Computed values

* titanium disilicide (TiSi2) [Fm-3m]: LDA D(E) averaged from about 0.2 eV below to about 0.2 eV above EF 1.155 states/eV per atom, Fermi velocity averaged over the Fermi surface 3.303 10⁵ m/s, maximum spin magnetic moment on a single atom 0.000 Bohr magnetons
* ordered W0.5Mo0.5 [Cmme], +3% biaxial strain in the (100) plane: PBE D(E) averaged from about 0.2 eV below to about 0.2 eV above EF 0.565 states/eV per atom, Fermi velocity averaged over the Fermi surface 6.885 10⁵ m/s